First-principles data

reaction Ti(CH3)2Cp2* → Ti(CH2)(CH3)Cp2* + H* on Si-terminated C54-TiSi2(111) precovered with 8.8 Cl per nm², surface cell area 1.82 nm² by harmonic transition-state theory on optB88-vdW//rev-vdW-DF2 (remark: the same calculation in rev-vdW-DF2 missed its lab check on clean surfaces' barriers; the barrier may be far too high, as the path may not begin at the reactant's lowest pose; the surface itself rearranges; counts from the reactant's rearranged layer; the top may be too high, as its layer is in a higher form than the reactant's; may include a further rebuilding of the surface; only an estimate, as no saddle converged; may be too fast, as any rise to the separated fragments isn't counted) => decadic logarithm of the reactive sticking coefficient at 300 °C in the absence of blocking by the layer -22.7
O₂ dissociation (O₂* → 2 O*) on Ir(211) with 1.8 preadsorbed CH₂CHCH₂ per nm², surface cell area 1.09 nm² by harmonic transition-state theory on RPBE//rev-vdW-DF2 (remark: any barrier to entering the layer is left out; no saddle was found on the path) => decadic logarithm of the reactive sticking coefficient at 300 °C in the absence of blocking by the layer 0.0
bond-breaking step RuOF₄* → RuOF₃* + fluorine adatom on ruthenium (0001) with a preadsorbed CH₃ density of 5.9 nm⁻², surface cell area 1.02 nm² by harmonic transition-state theory on optB88-vdW//rev-vdW-DF2 (remark: the same calculation in rev-vdW-DF2 missed its lab check on clean surfaces' barriers; the saddle has no imaginary mode on a rigid slab; any barrier to entering the layer is left out; may be too fast, as any rise to the separated fragments isn't counted) => decadic logarithm of the reactive sticking coefficient at 300 °C in the absence of blocking by the layer 0.0
the reaction CH3OH* → CH2OH* + H* on Rh(111) precovered with 11.9 F per nm², 1.01 nm² cell by harmonic transition-state theory on optB88-vdW//rev-vdW-DF2 (remark: the same calculation in rev-vdW-DF2 missed its lab check on clean surfaces' barriers; the barrier may be too high, as the path starts above the reactants' lowest state; any barrier to entering the layer is left out; only an estimate, as no saddle converged) => decadic logarithm of the reactive sticking coefficient at 300 °C in the absence of blocking by the layer -5.7
Si₂Cl₆* → 2 SiCl₃* on Br-precovered, Si-terminated TaSi₂(101̄2) (6.5 Br nm⁻²), surface cell area 1.53 nm² by harmonic transition-state theory on RPBE//rev-vdW-DF2 (remark: the surface itself rearranges; the layer rearranges into a higher form than its reference, and a lower one may exist; may be too fast, as any rise to the separated fragments isn't counted; further bonds break past the saddle) => decadic logarithm of the reactive sticking coefficient at 300 °C in the absence of blocking by the layer -48.6
N₂O* → NO* + N* on Mo(110) already carrying 10.7 × 10¹⁴ O adatoms/cm², surface cell area 1.12 nm² by harmonic transition-state theory on rev-vdW-DF2 (remark: this method missed its lab check on clean surfaces' barriers; the layer has a lower arrangement that the search missed; the barrier may be far too high, as the path may not begin at the reactant's lowest pose; the layer rearranges into a higher form than its reference, and a lower one may exist; the barrier may be far too high, as the top wasn't joined to the reactant; no saddle, as the path falls straight to the products) => decadic logarithm of the reactive sticking coefficient at 300 °C in the absence of blocking by the layer 0.0
the reaction NH3* → NH2* + H* on Al/Co-terminated CoAl(110) precovered with 3.3 I per nm², 0.91 nm² cell by harmonic transition-state theory on optB88-vdW//rev-vdW-DF2 (remark: the same calculation in rev-vdW-DF2 missed its lab check on clean surfaces' barriers; any barrier to entering the layer is left out) => decadic logarithm of the reactive sticking coefficient at 300 °C in the absence of blocking by the layer -1.8
reaction Cu(P(CH3)3)(Cp)* → Cu(cyclo[CCHCHCHCH])(P(CH3)3)* + H* on Al-terminated θ-CuAl2(001) precovered with 6.0 C2H5 per nm², surface cell area 1.83 nm² by harmonic transition-state theory on rev-vdW-DF2 (remark: this method missed its lab check on clean surfaces' barriers; the barrier may be too high, as the path starts above the reactants' lowest state; the surface itself rearranges; the layer rearranges into a higher form than its reference, and a lower one may exist; the search may have missed a lower arrangement of the layer; may be too fast, as any rise to the separated fragments isn't counted) => decadic logarithm of the reactive sticking coefficient at 300 °C in the absence of blocking by the layer -25.8
the reaction AlCl3* → AlCl2* + Cl* on Al-terminated Al3Ti(110) precovered with 15.0 F per nm², 1.4 nm² cell by harmonic transition-state theory on r2SCAN+rVV10//rev-vdW-DF2 (remark: the same calculation in rev-vdW-DF2 missed its lab check on clean surfaces' barriers; the saddle has no imaginary mode on a rigid slab; the surface itself rearranges; counts from the reactant's rearranged layer; may include a further rebuilding of the surface; any barrier to entering the layer is left out; may be too fast, as any rise to the separated fragments isn't counted) => decadic logarithm of the reactive sticking coefficient at 300 °C in the absence of blocking by the layer -0.9
reaction SiH3CH3* → CH3* + SiH3* on Si-terminated CoSi2(111) precovered with 3.4 acac per nm², 1.49 nm² cell, acac: acetylacetonate by harmonic transition-state theory on RPBE//rev-vdW-DF2 (remark: the layer has a lower arrangement that the search missed; the surface itself rearranges; the layer rearranges into a higher form than its reference, and a lower one may exist; the barrier may be too low, as DFT didn't follow the whole path) => decadic logarithm of the reactive sticking coefficient at 300 °C in the absence of blocking by the layer -26.2
reaction Al(CH3)2Cl* → Al(CH3)Cl* + CH3* on Al-terminated RuAl(100) precovered with 3.1 (Cp) per nm², surface cell area 1.61 nm² by harmonic transition-state theory on RPBE//rev-vdW-DF2 (remark: the saddle has no imaginary mode on a rigid slab; any barrier to entering the layer is left out; may be too fast, as any rise to the separated fragments isn't counted) => decadic logarithm of the reactive sticking coefficient at 300 °C in the absence of blocking by the layer -19.9
elementary step Co(CO)₃(NO)* → Co(CO)₂(NO)* + CO* on the Co/Si termination of CoSi(100) in the presence of 13.7 preadsorbed Si atoms/nm², surface cell area 1.17 nm² by harmonic transition-state theory on RPBE//rev-vdW-DF2 (remark: may be too fast, as any rise to the separated fragments isn't counted) => log10 of the reactive sticking coefficient at 300 °C -6.8